First-principles data

Crystal  Case  Method  Remark  Result
F2 adsorbed on a freestanding graphene sheet  coverage 0.77 per nm², reacted: split into 2 × F (on C), 1 F-F bond opened  rev-vdW-DF2//r²SCAN+rVV10  not checked against measurements; other products may be lower  reaction energy for chemisorption from the gas, with reaction at the surface (negative = exothermic) -2.00 eV
substrate-free Hf0.5Zr0.5O2 film with a thickness of 6 cation layers, cut parallel to the (010) plane of the polar Pca21 crystal  polar along c, Hf and Zr ordered in alternate layers, after adsorption of 1 HF on each face of the 27 Å² cell  r²SCAN+rVV10  not checked against measurements; sensitive to the arrangement of H; the k-mesh can miss a band edge  electron affinity (EA) based on the bulk conduction band edge, averaged over the top and bottom surfaces 3.73 eV